Computed values

crystal & case & theory & remark & result \\
\hline
amorphous In-Zn oxide (In:Zn = 2:1) & O atom (neighbours Zn at 1.90 Å (which has 4 O), In at 2.10 Å (5 O), In at 2.15 Å (6 O)), defect-free, quenched sample 2, 1 eV broadening, energy scale calibrated to ZnO's measured peak & LAK with a full core hole on r2SCAN geometries & not checked against measurements; a learned potential made the glass & σ$_{peak}$ (O K-edge absorption, 1st of 2 peaks) 1.05 Mb; X-ray absorption cross-section σ at the 2nd of 2 O K-edge peaks 0.70 Mb \\
amorphous multicomponent oxide with In, Ga and Zn cations in a mole ratio of 2:1:3 & O atom (neighbours In at 2.12 Å (which has 6 O), In at 2.13 Å (6 O), In at 2.21 Å (6 O), In at 2.26 Å (6 O)), non-defective cell, melt-quench realization 7, spectrum broadened by 1 eV, photon energies calibrated using the experimental ZnO peak & LAK with a full core hole on r2SCAN geometries & not checked against measurements; a learned potential made the glass & σ$_{peak}$ (O K-edge absorption, 1st of 3 peaks) 1.17 Mb; X-ray absorption cross-section σ at the 2nd of 3 O K-edge peaks 0.79 Mb; O K-edge absorption cross section at the 3rd of 3 peaks 0.68 Mb \\
amorphous multicomponent oxide with In, Ga and Zn cations in a mole ratio of 3:2:1 & O atom (neighbours Zn at 1.95 Å (which has 5 O), In at 2.02 Å (5 O), In at 2.34 Å (6 O); 1.89 Å from the defect) at an O vacancy (charge +2; the missing O was bonded to 3 In and 1 Ga; nearest metals In at 2.1 Å, In at 2.5 Å, In at 2.5 Å, Ga at 2.8 Å and Ga at 3.7 Å), 1 eV line broadening, absolute energy scale set by the measured peak of ZnO & r2SCAN with a full core hole & not checked against measurements; a learned potential made the glass & σ$_{peak}$ (O K-edge absorption, 1st of 4 peaks) 0.88 Mb; X-ray absorption cross-section σ at the 2nd of 4 O K-edge peaks 0.53 Mb; O K-edge absorption cross section at the 3rd of 4 peaks 0.57 Mb; photoabsorption cross-section σ at O K-edge peak 4 of 4 0.42 Mb \\
amorphous multicomponent oxide with In, Ga and Zn cations in a mole ratio of 1:3:2 & O atom (neighbours Ga at 1.84 Å (which has 4 O), Ga at 1.84 Å (4 O), Zn at 1.99 Å (4 O)), non-defective cell, melt-quench realization 8, spectrum broadened by 1 eV, photon energies calibrated using the experimental ZnO peak & r2SCAN with a full core hole & not checked against measurements; a learned potential made the glass & σ$_{peak}$ (O K-edge absorption, 1st of 2 peaks) 1.08 Mb; X-ray absorption cross-section σ at the 2nd of 2 O K-edge peaks 0.99 Mb \\
amorphous oxide of In and Zn in the atomic ratio 1:2 & O atom (neighbours Zn at 1.96 Å (which has 4 O), Zn at 2.03 Å (4 O), Zn at 2.05 Å (4 O), Zn at 2.24 Å (5 O)), non-defective cell, melt-quench realization 2, spectrum broadened by 1 eV, photon energies calibrated using the experimental ZnO peak & r2SCAN with half a core hole & not checked against measurements; a learned potential made the glass & σ$_{peak}$ (O K-edge absorption, 1st of 2 peaks) 1.24 Mb; X-ray absorption cross-section σ at the 2nd of 2 O K-edge peaks 0.88 Mb \\
amorphous multicomponent oxide with In, Ga and Zn cations in a mole ratio of 1:4:1 & O atom (neighbours Ga at 1.82 Å (which has 4 O), In at 2.17 Å (6 O), Ga at 2.24 Å (5 O); 3.92 Å from the defect) at an O vacancy (charge +2; the missing O was bonded to 2 Ga and 1 Zn; nearest metals Ga at 2.2 Å, Zn at 2.5 Å, Ga at 2.9 Å, Ga at 3.0 Å and Ga at 3.2 Å), 1 eV line broadening, absolute energy scale set by the measured peak of ZnO & r2SCAN with half a core hole & not checked against measurements; a learned potential made the glass; includes a lasting rearrangement of the glass & σ$_{peak}$ (O K-edge absorption, 1st of 4 peaks) 0.66 Mb; X-ray absorption cross-section σ at the 2nd of 4 O K-edge peaks 0.80 Mb; O K-edge absorption cross section at the 3rd of 4 peaks 1.24 Mb; photoabsorption cross-section σ at O K-edge peak 4 of 4 0.47 Mb \\
amorphous Ga-Zn oxide (Ga:Zn = 1:5) & O atom (neighbours Zn at 1.91 Å (which has 4 O), Zn at 1.98 Å (4 O), Zn at 1.98 Å (4 O), Zn at 2.04 Å (4 O)), defect-free, quenched sample 4, 1 eV broadening, energy scale calibrated to ZnO's measured peak & r2SCAN with a full core hole & not checked against measurements; a learned potential made the glass & σ$_{peak}$ (O K-edge absorption, 1st of 3 peaks) 0.90 Mb; X-ray absorption cross-section σ at the 2nd of 3 O K-edge peaks 0.96 Mb; O K-edge absorption cross section at the 3rd of 3 peaks 0.43 Mb \\
amorphous In-Ga oxide (In:Ga = 2:1) & O atom (neighbours Ga at 1.92 Å (which has 4 O), Ga at 1.93 Å (6 O), In at 2.23 Å (4 O), In at 2.62 Å (7 O); 2.34 Å from the defect) at an O vacancy (charge 0; the missing O was bonded to 2 In and 1 Ga; nearest metals In at 1.5 Å, In at 1.8 Å, Ga at 1.9 Å, Ga at 3.5 Å and In at 3.6 Å), 1 eV broadening, energy scale calibrated to ZnO's measured peak & LAK with a full core hole on r2SCAN geometries & not checked against measurements; a learned potential made the glass & σ$_{peak}$ (O K-edge absorption, 1st of 3 peaks) 0.94 Mb; X-ray absorption cross-section σ at the 2nd of 3 O K-edge peaks 0.89 Mb; O K-edge absorption cross section at the 3rd of 3 peaks 0.44 Mb \\
amorphous Ga-Zn oxide (Ga:Zn = 2:1) & O atom (neighbours Ga at 1.86 Å (which has 5 O), Ga at 1.87 Å (4 O), Ga at 1.94 Å (4 O)), defect-free, quenched sample 3, 1 eV broadening, energy scale calibrated to ZnO's measured peak & r2SCAN with a full core hole & not checked against measurements; a learned potential made the glass & σ$_{peak}$ (O K-edge absorption, 1st of 3 peaks) 1.20 Mb; X-ray absorption cross-section σ at the 2nd of 3 O K-edge peaks 1.00 Mb; O K-edge absorption cross section at the 3rd of 3 peaks 0.46 Mb \\
amorphous In-Ga-Zn oxide (In:Ga:Zn = 4:2:3) & O atom (neighbours In at 2.08 Å (which has 5 O), Zn at 2.17 Å (4 O), In at 2.17 Å (5 O), In at 2.23 Å (6 O); 2.51 Å from the defect) at an O vacancy (charge 0; the missing O was bonded to 1 In, 1 Ga and 2 Zn; nearest metals Ga at 1.5 Å, Zn at 1.7 Å, Zn at 2.1 Å, In at 2.4 Å and Zn at 3.4 Å), 1 eV broadening, energy scale calibrated to ZnO's measured peak & r2SCAN with half a core hole & not checked against measurements; a learned potential made the glass & σ$_{peak}$ (O K-edge absorption, 1st of 3 peaks) 1.38 Mb; X-ray absorption cross-section σ at the 2nd of 3 O K-edge peaks 0.71 Mb; O K-edge absorption cross section at the 3rd of 3 peaks 0.77 Mb \\
amorphous In-Zn oxide (In:Zn = 1:5) & O atom (neighbours Zn at 1.97 Å (which has 4 O), Zn at 2.01 Å (4 O), Zn at 2.01 Å (4 O), Zn at 2.10 Å (4 O); 2.02 Å from the defect) at an O vacancy (charge +2; the missing O was bonded to 4 Zn; nearest metals Zn at 1.9 Å, Zn at 2.0 Å, Zn at 2.1 Å, Zn at 2.9 Å and Zn at 3.3 Å), 1 eV broadening, energy scale calibrated to ZnO's measured peak & LAK with a full core hole on r2SCAN geometries & not checked against measurements; a learned potential made the glass & σ$_{peak}$ (O K-edge absorption, 1st of 2 peaks) 1.23 Mb; X-ray absorption cross-section σ at the 2nd of 2 O K-edge peaks 0.44 Mb \\
amorphous In-Ga-Zn oxide (In:Ga:Zn = 5:1:6) & O atom (neighbours Zn at 1.96 Å (which has 5 O), In at 2.09 Å (5 O), In at 2.14 Å (5 O), In at 2.40 Å (6 O)), defect-free, quenched sample 7, rearranged to a lower form, 1 eV broadening, energy scale calibrated to ZnO's measured peak & r2SCAN with a full core hole & not checked against measurements; a learned potential made the glass & σ$_{peak}$ (O K-edge absorption, 1st of 5 peaks) 0.78 Mb; X-ray absorption cross-section σ at the 2nd of 5 O K-edge peaks 0.76 Mb; O K-edge absorption cross section at the 3rd of 5 peaks 0.63 Mb; photoabsorption cross-section σ at O K-edge peak 4 of 5 0.45 Mb; photoabsorption cross-section σ at O K-edge peak 5 of 5 0.36 Mb \\